Relaxed structures from a DFT study of B on Ga's site next to Ga on As's site in GaAs (F-43m)

They can include metastable forms and reference structures, such as a clean host or a free molecule. Learned potentials proposed many of the starting structures, and made any amorphous part.

A periodic cell (As127BGa128), relaxed in r2SCAN:
256
Lattice="-11.3357 11.3357 11.3357 11.3357 -11.3357 11.3357 11.3357 11.3357 -11.3357" pbc="T T T"
Ga 8.504 11.332 -8.503
As 9.929 9.913 -7.09
Ga 8.512 8.496 -5.674
Ga 5.66 16.997 -5.657
As 9.929 7.083 -4.255
As 15.594 7.073 -4.259
As 7.09 9.915 -4.26
As 4.254 12.745 -4.251
As 7.087 4.26 -4.245
As 7.089 15.57 -4.238
Ga 5.693 8.466 -2.856
Ga 11.37 8.501 -2.864
Ga 8.541 11.306 -2.853
Ga 5.669 2.844 -2.827
Ga 11.338 2.84 -2.832
Ga 2.836 5.665 -2.831
Ga 8.501 5.686 -2.824
Ga 14.175 5.665 -2.834
Ga 5.665 14.152 -2.824
As 9.966 9.906 -1.456
As 1.423 1.42 -1.41
As 7.085 1.425 -1.412
As 18.42 1.414 -1.416
As 15.591 4.247 -1.421
As 4.259 4.266 -1.407
As 9.92 4.261 -1.416
As 7.109 7.117 -1.397
As 12.759 7.084 -1.421
As 4.226 9.853 -1.44
As 1.416 12.745 -1.412
As 7.13 12.711 -1.392
As 4.259 15.574 -1.407
Ga 5.538 11.381 -0.13
Ga 0.003 0 0.001
Ga 5.663 0.006 -0.003
Ga 11.34 0.007 -0.004
Ga 17.002 -0.001 0
Ga 2.839 2.844 0.003
Ga 8.499 2.849 0.005
Ga 14.164 2.844 -0.001
Ga 19.834 2.831 0.002
Ga -0.007 5.663 0.004
Ga 5.671 5.704 0.004
Ga 11.316 5.698 0.004
Ga 17.001 5.667 0
Ga 2.811 8.466 0.027
Ga 8.43 8.68 -0.001
Ga 2.843 14.152 -0.001
Ga 0.009 16.997 -0.006
Ga 11.272 11.325 0.06
Ga 8.518 14.101 0.105
As 1.422 -1.417 1.418
As 7.082 -1.412 1.416
As 12.75 -1.414 1.416
As -1.415 1.417 1.418
As 4.255 1.425 1.419
As 9.92 1.425 1.415
As 15.582 1.422 1.417
As 1.421 4.26 1.421
As 7.083 4.271 1.417
As 12.741 4.268 1.414
As -1.421 7.085 1.42
As 4.27 7.117 1.444
As 9.874 7.143 1.383
As 1.407 9.914 1.424
As 1.429 15.569 1.423
As -1.407 18.413 1.417
As 4.276 12.709 1.463
As 9.804 12.616 1.617
Ga 7.423 10.059 1.758
Ga 5.674 -2.834 2.832
Ga 11.334 -2.833 2.832
Ga 2.839 0.004 2.832
Ga 8.5 0.009 2.833
Ga 14.165 0.005 2.832
Ga 0.004 2.838 2.833
Ga 5.671 2.849 2.833
Ga 16.993 2.843 2.834
Ga 11.327 2.852 2.833
Ga -2.837 5.667 2.837
Ga 2.842 5.686 2.835
Ga 8.488 5.718 2.823
Ga 14.138 5.699 2.836
Ga -0.008 8.496 2.846
Ga 11.256 8.573 2.816
Ga 5.667 8.679 2.766
Ga -2.837 11.332 2.838
Ga -0.006 14.164 2.838
Ga -2.833 17.002 2.832
Ga 2.869 16.971 2.836
Ga 0.017 19.825 2.833
Ga 2.814 11.306 2.874
B 8.56 11.413 2.893
Ga 5.772 14.101 2.851
As 9.787 10.108 4.121
As 7.283 12.616 4.138
As 4.261 -1.414 4.244
As 9.916 -1.415 4.25
As 15.584 -1.415 4.246
As 1.422 1.422 4.248
As 12.748 1.425 4.25
As 18.417 1.42 4.246
As 9.906 4.278 4.24
As 15.57 4.267 4.25
As 7.049 7.141 4.21
As 12.702 7.135 4.235
As 4.299 15.531 4.24
As -4.25 18.42 4.248
As 1.44 18.4 4.246
As 7.082 1.425 4.254
As -1.418 4.251 4.251
As 4.251 4.261 4.254
As -4.253 7.078 4.262
As 1.411 7.083 4.263
As -1.424 9.913 4.263
As 4.21 9.905 4.3
As -4.251 12.753 4.254
As 1.407 12.755 4.259
As -1.418 15.587 4.251
Ga 8.482 8.573 5.591
Ga 5.726 11.325 5.606
Ga 11.302 11.35 5.636
Ga 8.515 14.133 5.643
Ga 11.339 -5.664 5.673
Ga 2.854 -2.839 5.655
Ga 8.499 -2.833 5.667
Ga 14.171 -2.837 5.66
Ga 0.01 -0.002 5.661
Ga 5.662 0.007 5.674
Ga 11.331 0.007 5.664
Ga 17.009 -0.006 5.66
Ga -2.831 2.829 5.663
Ga 2.834 2.84 5.672
Ga 14.164 2.842 5.667
Ga 8.499 2.852 5.661
Ga -0.005 5.663 5.678
Ga 5.67 5.697 5.651
Ga 11.324 5.69 5.658
Ga -2.836 8.49 5.686
Ga 2.803 8.501 5.705
Ga 14.153 8.506 5.663
Ga -5.668 11.336 5.672
Ga -0.008 11.334 5.679
Ga -2.837 14.173 5.673
Ga 2.849 14.159 5.669
Ga 0.008 16.998 5.665
Ga 5.677 16.985 5.665
As 9.902 7.135 7.036
As 4.295 12.741 7.049
As 12.755 -7.084 7.089
As 9.915 -4.251 7.085
As 15.582 -4.258 7.074
As 1.442 -1.416 7.063
As 7.083 -1.414 7.084
As 12.745 -1.425 7.079
As -1.41 1.42 7.076
As 4.239 1.419 7.099
As 9.916 1.425 7.082
As 1.411 4.246 7.097
As 7.081 4.267 7.076
As 12.745 4.261 7.079
As -1.424 7.065 7.11
As 4.245 7.084 7.093
As 15.579 7.085 7.085
As -4.252 9.918 7.092
As 1.394 9.92 7.112
As 7.085 9.922 7.086
As 12.729 9.928 7.062
As -7.08 12.756 7.092
As -1.421 12.758 7.092
As 1.427 15.581 7.081
As 7.095 15.559 7.066
Ga 11.341 -8.5 8.511
Ga 8.5 -5.683 8.491
Ga 5.667 -2.838 8.498
Ga 11.327 -2.837 8.505
Ga 2.814 0.002 8.524
Ga 8.498 0.005 8.499
Ga 14.154 0.004 8.487
Ga 0 2.823 8.519
Ga 5.665 2.843 8.499
Ga 11.333 2.842 8.498
Ga -2.833 5.636 8.538
Ga 2.832 5.665 8.509
Ga 8.502 5.699 8.472
Ga 14.167 5.664 8.501
Ga -5.671 8.5 8.504
Ga -0.015 8.497 8.524
Ga 5.667 8.504 8.5
Ga 11.33 8.506 8.487
Ga -2.838 11.34 8.509
Ga 2.855 11.338 8.484
Ga 8.504 11.336 8.501
Ga 5.672 14.164 8.495
As 9.915 -7.087 9.922
As 7.084 -4.259 9.912
As 12.741 -4.258 9.916
As 4.251 -1.419 9.918
As 9.913 -1.415 9.918
As 7.083 1.421 9.916
As 4.245 4.247 9.925
As 9.916 4.266 9.904
As -4.252 7.081 9.924
As 1.407 7.074 9.928
As 7.085 7.087 9.918
As 12.751 7.085 9.912
As -7.092 9.92 9.913
As -1.426 9.922 9.93
As 4.249 9.917 9.92
As 9.922 9.918 9.92
As 1.429 12.755 9.908
As 1.38 1.405 9.964
As -1.429 4.196 9.968
Ga 2.831 -2.832 11.336
Ga 8.497 -2.839 11.333
Ga 5.666 -0.001 11.336
Ga 11.326 -0.006 11.343
Ga 2.825 2.828 11.342
Ga 8.5 2.843 11.327
Ga -0.005 5.649 11.347
Ga -5.662 5.665 11.343
Ga 5.666 5.667 11.334
Ga -8.501 8.5 11.334
Ga -2.838 8.502 11.344
Ga 2.828 8.498 11.337
Ga 8.507 8.499 11.334
As 7.082 -7.084 12.754
As 4.248 -4.249 12.755
As 1.416 -1.414 12.755
As 7.083 -1.421 12.754
As 4.25 1.414 12.754
As 9.913 1.42 12.751
As -4.244 4.25 12.761
As 1.396 4.224 12.764
As 7.085 4.251 12.752
As -7.081 7.081 12.753
As -1.418 7.081 12.755
As 4.242 7.077 12.753
As 7.085 9.914 12.753
Ga 5.665 -2.837 14.177
Ga 2.831 0 14.174
Ga -0.027 2.797 14.184
Ga 5.668 2.83 14.168
Ga -2.823 5.664 14.182
Ga 2.821 5.653 14.169
Ga 5.664 8.496 14.167
As 4.25 -1.417 15.592
As 1.428 1.422 15.598
As 4.252 4.249 15.584
As -1.407 4.252 15.599
As -4.25 7.081 15.587
As 1.415 7.085 15.584
Ga 2.842 2.836 17.01
Ga 5.671 5.663 16.998
As -1.408 1.422 18.434
Ga 2.821 0.003 19.826

A periodic cell (As127BGa128, charge -1, net moment 1 μB), relaxed in r2SCAN:
256
Lattice="-11.3357 11.3357 11.3357 11.3357 -11.3357 11.3357 11.3357 11.3357 -11.3357" pbc="T T T"
As 12.565 10.059 -10.058
As 10.061 12.563 -10.05
Ga 11.333 8.545 -8.545
Ga 8.547 11.333 -8.541
As 7.084 7.083 -7.083
As 12.743 7.111 -7.11
As 9.914 9.912 -7.081
As 7.112 12.742 -7.109
Ga 5.667 5.666 -5.666
Ga 11.335 5.683 -5.683
Ga 8.502 8.5 -5.665
Ga 5.684 11.337 -5.682
As 12.751 4.258 -4.258
As 4.259 12.753 -4.259
As 7.07 4.243 -4.243
As 4.251 7.086 -4.25
As 9.916 7.081 -4.248
As 7.085 9.92 -4.249
Ga 5.628 2.831 -2.83
Ga 11.331 2.839 -2.839
Ga 17.014 2.83 -2.829
Ga 2.85 5.659 -2.825
Ga 8.492 5.663 -2.835
Ga 14.173 5.668 -2.836
Ga 5.668 8.501 -2.834
Ga 11.336 8.501 -2.835
Ga 2.839 11.336 -2.839
Ga 8.504 11.338 -2.835
Ga 5.669 14.173 -2.835
Ga 2.832 17.011 -2.833
As 7.066 1.417 -1.417
As 12.749 1.419 -1.419
As 18.432 1.414 -1.413
As 4.213 4.224 -1.39
As 9.911 4.247 -1.417
As 15.592 4.248 -1.418
As 1.418 7.079 -1.413
As 7.075 7.079 -1.414
As 12.753 7.081 -1.417
As 4.249 9.918 -1.416
As 9.918 9.918 -1.416
As 1.42 12.752 -1.418
As 7.084 12.754 -1.416
As 4.248 15.59 -1.416
As 1.415 18.427 -1.416
Ga 1.216 1.15 -1.149
Ga 2.671 2.787 -0.069
Ga 5.623 0.007 -0.006
Ga 11.329 0.001 0
Ga 17.015 -0.004 0.004
B 22.618 -0.045 0.045
Ga 8.486 2.83 -0.002
Ga 14.172 2.829 -0.003
Ga 0.007 5.663 0.022
Ga 5.645 5.651 -0.007
Ga 11.331 5.663 -0.003
Ga 2.832 8.497 0.004
Ga 8.496 8.497 -0.003
Ga 14.179 8.489 0.002
Ga 0.001 11.335 0.001
Ga 5.666 11.335 0
Ga 2.834 14.172 0.003
Ga 0 17.012 0.002
As 7.066 -1.408 1.409
As 12.751 -1.417 1.417
As 18.423 -1.423 1.424
As 9.912 1.419 1.42
As 15.592 1.416 1.415
As 4.217 1.452 1.388
As 7.075 4.25 1.42
As 12.75 4.242 1.41
As 1.434 4.281 1.445
As -1.419 7.09 1.421
As 4.251 7.085 1.425
As 9.914 7.081 1.414
As 15.604 7.064 1.413
As 1.421 9.92 1.424
As 7.083 9.918 1.416
As 12.757 9.912 1.416
As -1.417 12.752 1.418
As 4.253 12.753 1.421
As 1.417 15.589 1.419
As -1.421 18.417 1.424
Ga 2.769 0.02 2.748
Ga 5.649 -2.825 2.826
Ga 11.335 -2.837 2.837
Ga 17.004 -2.834 2.834
Ga 8.49 -0.002 2.83
Ga 14.171 0.002 2.832
Ga 0.014 2.777 2.758
Ga 5.649 2.823 2.824
Ga 11.329 2.839 2.84
Ga 17.022 2.828 2.828
Ga -2.826 5.653 2.831
Ga 8.495 5.666 2.836
Ga 14.172 5.652 2.823
Ga -0.002 8.505 2.84
Ga 5.669 8.501 2.839
Ga 11.333 8.496 2.831
Ga -2.839 11.339 2.839
Ga 2.843 11.334 2.847
Ga 8.502 11.332 2.833
Ga 0 14.171 2.835
Ga 5.669 14.173 2.84
Ga -2.834 17.001 2.836
Ga 2.831 17.02 2.829
Ga 2.825 5.688 2.858
As 7.075 -4.245 4.246
As 4.201 -1.401 4.201
As 9.914 -1.418 4.25
As 1.415 1.417 4.245
As 7.079 1.419 4.25
As -1.405 4.206 4.209
As 15.596 4.244 4.243
As -4.247 7.075 4.247
As 12.751 7.064 4.232
As 9.917 9.915 4.246
As 4.249 15.595 4.248
As 12.754 -4.255 4.255
As 15.586 -1.416 4.25
As 12.751 1.418 4.25
As 4.252 4.255 4.253
As 9.917 4.263 4.265
As 1.416 7.103 4.272
As 7.089 7.089 4.261
As -1.421 9.922 4.255
As 4.269 9.923 4.272
As 1.418 12.753 4.255
As 7.092 12.752 4.256
As -1.42 15.584 4.255
Ga 5.639 -0.003 5.638
Ga -0.004 5.645 5.645
Ga 14.161 8.479 5.648
Ga 5.673 -5.67 5.67
Ga 11.343 -5.681 5.681
Ga 2.831 -2.828 5.651
Ga 8.498 -2.838 5.668
Ga 14.172 -2.834 5.669
Ga 0 -0.001 5.659
Ga 11.333 -0.001 5.667
Ga -2.828 2.831 5.656
Ga 2.832 2.833 5.661
Ga 8.498 2.835 5.669
Ga 14.172 2.836 5.664
Ga -5.668 5.666 5.669
Ga 5.668 5.667 5.67
Ga 11.332 5.691 5.691
Ga -2.841 8.5 5.67
Ga 2.836 8.513 5.684
Ga 8.509 8.505 5.682
Ga -0.005 11.339 5.673
Ga 5.699 11.334 5.699
Ga 11.342 11.314 5.673
Ga -2.844 14.17 5.673
Ga 2.837 14.172 5.668
As 7.096 -7.089 7.089
As 12.768 -7.1 7.1
As 9.922 -4.256 7.088
As 4.249 -4.248 7.077
As 1.417 -1.418 7.082
As 7.069 -1.417 7.069
As 12.751 -1.417 7.085
As -1.414 1.416 7.082
As 4.249 1.417 7.082
As 9.918 1.417 7.085
As -4.246 4.246 7.079
As 1.418 4.251 7.083
As 7.089 4.257 7.09
As 12.754 4.253 7.085
As -1.419 7.07 7.073
As 4.26 7.093 7.092
As 9.931 7.127 7.13
As -4.261 9.917 7.086
As 1.414 9.926 7.094
As 7.137 9.932 7.133
As 12.77 9.891 7.055
As -1.424 12.753 7.088
As 4.256 12.754 7.088
Ga 8.519 -5.681 8.513
Ga 5.669 -2.84 8.499
Ga 11.34 -2.838 8.508
Ga 2.834 -0.003 8.5
Ga 8.493 -0.003 8.494
Ga 0.001 2.833 8.5
Ga 5.669 2.835 8.499
Ga 11.337 2.836 8.503
Ga -2.838 5.667 8.501
Ga 2.837 5.672 8.5
Ga 8.507 5.68 8.505
Ga -5.687 8.513 8.513
Ga -0.006 8.496 8.497
Ga 5.686 8.508 8.508
Ga -2.849 11.338 8.506
Ga 2.836 11.339 8.507
Ga 11.417 -8.552 8.55
Ga 11.35 8.578 8.559
Ga 8.586 11.339 8.578
As 9.953 -7.104 9.923
As 7.092 -4.257 9.92
As 4.253 -1.421 9.919
As 9.916 -1.416 9.915
As 1.42 1.418 9.92
As 7.084 1.416 9.918
As -1.418 4.251 9.919
As 4.259 4.259 9.919
As 9.921 4.254 9.92
As -4.257 7.086 9.917
As 1.415 7.086 9.918
As 7.112 7.109 9.929
As -7.12 9.949 9.884
As -1.424 9.916 9.916
As 4.256 9.921 9.92
As 10.061 10.05 10.109
Ga 8.586 -8.577 11.333
Ga 5.7 -5.698 11.338
Ga 8.503 -2.833 11.339
Ga 0.001 -0.001 11.337
Ga 5.666 0 11.337
Ga -2.842 2.842 11.338
Ga 2.839 2.839 11.336
Ga 8.504 2.835 11.334
Ga -5.696 5.698 11.339
Ga -0.002 5.669 11.337
Ga 5.684 5.683 11.334
Ga -2.846 8.506 11.338
Ga 2.835 8.504 11.334
Ga 8.547 8.541 11.338
Ga -8.567 8.588 11.316
As 7.137 -7.133 12.739
As -7.135 7.135 12.737
As 7.083 -1.416 12.753
As -1.42 1.421 12.752
As 4.249 1.416 12.754
As 7.085 4.25 12.751
As -4.267 4.267 12.752
As 1.415 4.251 12.753
As -1.422 7.086 12.754
As 4.251 7.086 12.751
Ga 5.669 -2.839 14.17
Ga 2.832 -0.003 14.174
Ga 0.005 2.828 14.174
Ga 5.668 2.834 14.17
Ga -2.837 5.668 14.174
Ga 2.836 5.667 14.17
As 4.251 -1.424 15.586
As 1.418 1.413 15.592
As 7.076 1.414 15.593
As -1.414 4.248 15.592
As 4.251 4.25 15.585
Ga 5.645 0.007 17.021
Ga -2.817 2.823 17.016
Ga 2.85 2.825 17.012
As 4.252 -4.253 18.417
As -1.383 1.412 18.439
As 4.214 1.391 18.447
Ga 2.67 0.07 19.883
